crystal  space group  theory  result
Pt2CdZn3  Cmmm  r2SCAN  elastic shear modulus 42 GPa; Young's modulus E 113 GPa
SrCuAs  P63/mmc  HSE06  calculated energy gap 0.7 eV